Calculated properties

Crystal	Symmetry	System	Theory	Result	experiment
In6AlP3As4	R3m, #160	-	DFT-r2SCAN	unit-cell edge length a 3.890 angstrom; unit cell dimension c 68.24 angstrom; mass per unit volume 6.176 g/cc; mean NN distance 2.744 angstrom	-
Ir4CuNi3 intermetallic	Fmm2, #42	-	DFT-r2SCAN	unit-cell edge length a 5.335 angstrom; unit-cell parameter b 8.605 angstrom; unit cell dimension c 8.875 angstrom; mass per unit volume 16.44 g/cc; mean NN distance 2.568 angstrom	-
ordered TiSe0.5S0.5	P-3m1, #164	-	DFT-r2SCAN	unit-cell edge length a 3.350 angstrom; unit cell dimension c 26.30 angstrom; mass per unit volume 5.374 g/cc; mean NN distance 2.527 angstrom	-
Nb3Mo2Ru intermetallic	Cmmm, #65	-	DFT-r2SCAN	unit-cell edge length a 4.520 angstrom; unit-cell parameter b 13.59 angstrom; unit cell dimension c 6.403 angstrom; mass per unit volume 9.653 g/cc; mean NN distance 2.763 angstrom	-
lead orthosilicate (Pb2SiO4)	Pnma, #62	at p = 5 GPa	DFT-r2SCAN	unit-cell edge length a 7.215 angstrom; unit-cell parameter b 5.479 angstrom; unit cell dimension c 10.01 angstrom; mass per unit volume 8.500 g/cc; mean NN distance 1.835 angstrom; shortest O–X distance (X in the first shell) 1.621 angstrom	Pb2SiO4 (P2/m) at ambient pressure: density 7600 kg/m³
ordered In0.4Al0.6P	R3m, #160	+2% equibiaxial strain in (0001)	DFT-PBEsol	unit-cell edge length a 4.061 angstrom; unit cell dimension c 48.31 angstrom; mass per unit volume 3.361 g/cc; mean NN distance 2.420 angstrom; shortest P–X distance (X in the first shell) 2.356 angstrom; d_max from P to its first coordination shell 2.553 angstrom	-
Ru4Cu intermetallic	I4/m, #87	-	DFT-r2SCAN	unit-cell edge length a 5.970 angstrom; unit cell dimension c 3.728 angstrom; mass per unit volume 11.69 g/cc; mean NN distance 2.632 angstrom; shortest Cu–X distance (X in the first shell) 2.634 angstrom; d_max from Cu to its first coordination shell 2.719 angstrom	-
TaCu6Al5 intermetallic	Cmmm, #65	+1.6% equibiaxial strain in (001)	DFT-r2SCAN	unit-cell edge length a 4.138 angstrom; unit-cell parameter b 12.72 angstrom; unit cell dimension c 6.127 angstrom; mass per unit volume 7.181 g/cc; mean NN distance 2.521 angstrom; shortest Ta–X distance (X in the first shell) 2.670 angstrom	-
Cd3STe2	Imm2, #44	-3% equibiaxial strain in (001)	DFT-r2SCAN	unit-cell edge length a 4.351 angstrom; unit-cell parameter b 13.06 angstrom; unit cell dimension c 6.552 angstrom; mass per unit volume 5.571 g/cc; mean NN distance 2.637 angstrom; shortest Cd–X distance (X in the first shell) 2.541 angstrom	-
niobium molybdenum rhenium selenide Nb2MoReSe8	P3m1, #156	-	r2SCAN+rVV10	unit-cell edge length a 3.408 angstrom; unit cell dimension c 25.59 angstrom; mass per unit volume 7.095 g/cc; mean NN distance 2.558 angstrom; shortest Mo–X distance (X in the first shell) 2.549 angstrom; d_max from Mo to its first coordination shell 2.554 angstrom	-
ZnTe	Pnma	at 2 GPa	DFT-r2SCAN	unit-cell edge length a 8.738 angstrom; unit-cell parameter b 4.220 angstrom; unit cell dimension c 6.006 angstrom; mass per unit volume 5.788 g/cc; mean NN distance 2.579 angstrom; shortest Te–X distance (X in the first shell) 2.579 angstrom	ZnTe (sphalerite, F-43m) at ambient pressure: density 5645 kg/m³
calcium copper oxide CaCuO2	Cmmm, #65	-1.5% equibiaxial strain in (010)	DFT-r2SCAN	unit-cell edge length a 5.311 angstrom; unit-cell parameter b 11.07 angstrom; unit cell dimension c 3.102 angstrom; mass per unit volume 4.940 g/cc; mean NN distance 2.048 angstrom; shortest O–X distance (X in the first shell) 1.924 angstrom	-